Calculated properties

Ag3 Cl8 Co2 (C2/m) | HSE06 | calculated band gap 0.00 eV
Hf6CoIn2 (P-62m) | r2SCAN | calculated band gap 0.00 eV
Cl12 Rb4 Rh1 Sb1 (P4/mmm) | HSE06 | calculated band gap 1.18 eV
Al2 Mg3 N4 (C2/c) | GW (G0W0@r2SCAN) | calculated band gap 4.78 eV